formula	symmetry	case	theory	result	expt.
Pd7Ge	Fm-3m, no. 225	-	derived from r2SCAN and from the RPA on formation and cohesion (on r2SCAN's orbitals)	unsigned error in the DFT E_form relative to RPA 0.02 eV/atom	-
Sc3NiC4	Immm	(110) surface, no spin	r2SCAN meta-GGA	surface energy per unit area 1.85 J/m^2	-
CaF2-type cobalt disilicide	-	-	the RPA on formation and cohesion (on r2SCAN's orbitals)	RPA cohesive energy 4.70 eV/atom	cohesive energy 341.1 kcal/mol (latent heat of sublimation)
Nb2CoN3	P6_3/mcm, no. 193	-	r2SCAN meta-GGA	ρ 7.78 g/cm^3; decomposition energy (negative if stable) 94 meV per atom; atomisation energy per atom 6.18 eV/atom; D(EF) 0.32 per eV per atom	-
Li8Nb8WMo9B54	P31m	-	r2SCAN meta-GGA	net magnetization 0.00 Bohr magnetons per atom	-
Hf3LaAs4	Pmmn, no. 59	-	r2SCAN+rVV10	volume per atom 21.7 Å³/atom	-
Ni4Ti2P3	P2_1/m, no. 11	-	r2SCAN+rVV10	E_form -0.93 eV/atom	-
MnCu2	Cmme	(001) surface	r2SCAN meta-GGA	surface energy per unit area 1.73 J/m^2	-
RhSc3Mn2Na4S10	P3m1, no. 156	-	r2SCAN meta-GGA	bulk modulus B0 60 GPa	-
Y2MoO5(O2)	Cc	-	r2SCAN+rVV10	E_form -2.83 eV/atom	-
V6InSn	Pm-3	(210) surface	r2SCAN meta-GGA	work function Φ 4.22 eV	-
In2HgTe2	P-3m1, no. 164	-	G0W0@HSE06 with spin-orbit coupling	signed inversion gap at the G0W0 level (negative when bands are inverted) 1.29 eV; energy margin of the class assignment at the G0W0 level 1.29 eV; persistent inversion energy in the single-shot GW approximation 1.29 eV	-
lanthanum hexaboride (LaB6)	Pm-3m, no. 221	-	r2SCAN meta-GGA	net magnetization 0.00 Bohr magnetons per atom	-
Sc4CS3	C2/c	-	r2SCAN meta-GGA	theoretical electronic band gap 0.00 eV	-
MnCu	P4/mmm	-	r2SCAN meta-GGA	E_form -0.06 eV/atom	-
Cu2Ti4Ba	Cmmm, no. 65	-	r2SCAN meta-GGA	E_form -0.08 eV/atom	-
Ta4CuC	P2/m	-	r2SCAN meta-GGA	volume per atom 14.9 Å³/atom	-
CaCu3HfTc3O12	R-3	-	HSE06 hybrid DFT	largest atomic magnetic moment 1.71 μ_B; magnetization 0.32 T	-
Li3NbO4	I-43m	element: Li	r2SCAN meta-GGA	interstitial lithium storage capacity 214 mAh/g	-
CuBi2	P-3m1	no spin	optB86b-vdW	E_form 0.10 eV/atom	-
Co4MnTiGe2	R-3m, no. 166	-	r2SCAN meta-GGA	volume per atom 11.9 Å³/atom	-
CuKTe	P6_3/mmc, no. 194	(21-30) surface plane	r2SCAN+rVV10	surface energy per unit area 0.51 J/m^2	-
Sc2BiTe	P-6m2	-	r2SCAN meta-GGA	net magnetization 0.00 Bohr magnetons per atom	-
Zr2Mn3Al	R-3m	-	r2SCAN meta-GGA	largest atomic magnetic moment 3.43 μ_B; magnetization 0.00 T; magnitude of the spin polarization at the Fermi level 0.00 %; FM stabilisation energy against the most favourable competing order -79 meV per magnetic atom	-